## Pd6Au5In (space group Immm)
r2SCAN meta-GGA results
DOS near E_F (about ±0.4 eV): 0.410 states/eV per atom

## tetragonal Mn₂Fe₃Pt₂Ni₃ (space group P4mm), (110) slab, 5.5 Å film
HSE06 hybrid DFT results
remark: not the ground state; doubtful
DOS near E_F (about ±0.2 eV): 0.226 states/eV per atom
spin polarisation in the vicinity of the Fermi level: 5.38 %

## cubic TiNbMo₂ (space group Fm3̄m)
r2SCAN meta-GGA results
DOS near E_F (about ±0.4 eV): 1.145 states/eV per atom

## Sc6Rh5Ge (space group Immm), neutral Ge-on-Rh antisite (site 3 of 3), 24-atom cell
DFT (PBEsol) results
DOS near E_F (about ±0.4 eV): 0.554 states/eV per atom